compound; space group; case; functional; remark; result
Fe6IrAl; C2/m; -; HSE06; -; magnetization M 2.28 μB per atom
cubic ScWF6; Fm-3m, cubic; -; LDA; doubtful: a missing or small moment may come from starting with too little spin, or none; near-Fermi-level density of states (DOS, window half-width ≈ 0.4 eV) 0.906 states/eV per atom
TaSn3S7Se; P3m1; neutral S vacancy (site 5 of 7), 36-atom cell, from the pure elements; PET-OMAD-S (machine-learned potential); doubtful: it includes the strain energy of another functional's geometry; E_f 1.54 eV
tetragonal Hf2Ge; I4/mcm, tetragonal; Al_Ge defect, 1 in 8; HSE06; -; substitutional energy 1.07 eV